- Zr4TiN5 (I4/m): vdW-DF2 density of electronic states g(E) within roughly 0.2 eV on either side of the Fermi level 0.415 states/eV per atom
- CuAgCaSi₂ (I-4m2), (100)-oriented surface, 4.1 Å film: SCAN+rVV10 density of electronic states g(E) within roughly 0.2 eV on either side of the Fermi level 0.576 states/eV per atom
- AlTi₄C₂S (P-6m2), (11-20)-oriented surface, 6.2 Å film: HISS density of electronic states g(E) within roughly 0.2 eV on either side of the Fermi level 0.294 states/eV per atom
- Pd₂RhY₃Mg₃ (P-62m): r²SCAN+D3(BJ)-ATM density of electronic states g(E) within roughly 0.2 eV on either side of the Fermi level 0.682 states/eV per atom
- ZrYB₄ (P6/mmm), (11-20)-oriented surface, 4.8 Å film: GGA-PBEsol density of electronic states g(E) within roughly 0.2 eV on either side of the Fermi level 0.336 states/eV per atom
- In₃Se (R-3m), (10-10)-oriented surface, 4.5 Å film: r²SCAN density of electronic states g(E) within roughly 0.2 eV on either side of the Fermi level 0.249 states/eV per atom
- NbSeTe (R3m): r²SCAN+D3(BJ) density of electronic states g(E) within roughly 0.2 eV on either side of the Fermi level 0.966 states/eV per atom, average vF 2.172 10⁵ m/s
- Zr₄CN₃ (P4/mmm), (110)-oriented surface, 11.5 Å film: HSEsol density of electronic states g(E) within roughly 0.2 eV on either side of the Fermi level 0.299 states/eV per atom
- NiPd₃Fe₂, (100)-oriented film, about 12 Å thick ({112} on the underlying tetragonal axes), with Co for the outermost Fe: r²SCAN (remark: doubtful: the cell isn't fully relaxed) density of electronic states g(E) within roughly 0.2 eV on either side of the Fermi level 0.632 states/eV per atom, spin polarization near the Fermi level -64.81 %, largest on-site spin moment 3.444 μ_B
- Sc₂SbSe (Pnma), (100)-oriented surface, 10.2 Å film: HSE density of electronic states g(E) within roughly 0.2 eV on either side of the Fermi level 0.458 states/eV per atom
- Co₂FeB, (010)-oriented film, about 10 Å thick, with Pd for the outermost Co: r²SCAN density of electronic states g(E) within roughly 0.2 eV on either side of the Fermi level 0.539 states/eV per atom, spin polarization near the Fermi level -55.83 %, largest on-site spin moment 2.832 μ_B
- Rh₃Mn₂Mg (P4/mmm): GGA-PBEsol density of electronic states g(E) within roughly 0.2 eV on either side of the Fermi level 0.812 states/eV per atom, spin polarization near the Fermi level 71.92 %, polycrystalline shear modulus in the Voigt-Reuss-Hill approximation 74.43 GPa, Young's modulus (Voigt–Reuss–Hill average) 195.2 GPa, stiffness matrix element C11 249.8 GPa, stiffness matrix element C12 141.4 GPa
- Y₂GeAs (Cmcm), (001)-oriented surface, 7.9 Å film: mBEEF density of electronic states g(E) within roughly 0.2 eV on either side of the Fermi level 0.428 states/eV per atom
- NbScSi (I4/mmm), (100)-oriented surface, 7.7 Å film: GGA-PBEsol density of electronic states g(E) within roughly 0.2 eV on either side of the Fermi level 1.047 states/eV per atom
- Ru₅TiSi₄ (P4/mmm), (101)-oriented surface, 11.5 Å film: HSE density of electronic states g(E) within roughly 0.2 eV on either side of the Fermi level 0.278 states/eV per atom
- FeSrN₂ (P2₁/c), (010)-oriented surface, 15.3 Å film: r²SCAN+rVV10 density of electronic states g(E) within roughly 0.2 eV on either side of the Fermi level 0.441 states/eV per atom
- SnNi₃ (Pmmn), (001)-oriented surface, 9.0 Å film: GGA-PBEsol density of electronic states g(E) within roughly 0.2 eV on either side of the Fermi level 0.989 states/eV per atom
- Y2IrGa3 (P63/mmc), (10-10) surface, 4.7 Å film: r²SCAN density of electronic states g(E) within roughly 0.2 eV on either side of the Fermi level 0.728 states/eV per atom
- D019 Fe₃Ge (P6₃/mmc), (10-11)-oriented surface, 12.0 Å film: optPBE-vdW density of electronic states g(E) within roughly 0.2 eV on either side of the Fermi level 0.837 states/eV per atom, spin polarization near the Fermi level -23.90 %, largest on-site spin moment 2.401 μ_B
- zirconium tritelluride (P2₁/m), two-dimensional structure, 3 layers: rVV10 density of electronic states g(E) within roughly 0.2 eV on either side of the Fermi level 0.327 states/eV per atom
- SnRh₂Y (I4/mmm), (100)-oriented surface, 11.1 Å film: HSE density of electronic states g(E) within roughly 0.2 eV on either side of the Fermi level 0.272 states/eV per atom
- ScZr2Zn6 (P6/mmm): vdW-DF2 density of electronic states g(E) within roughly 0.2 eV on either side of the Fermi level 0.766 states/eV per atom
- NbMn2S6 (C2/m), sheet, 1 layer: LDA density of electronic states g(E) within roughly 0.2 eV on either side of the Fermi level 0.464 states/eV per atom, spin polarization near the Fermi level -65.93 %, largest on-site spin moment 2.455 μ_B
- Sc3In2Se6 (C2/m), (010) surface, 11.5 Å film: HSE density of electronic states g(E) within roughly 0.2 eV on either side of the Fermi level 0.181 states/eV per atom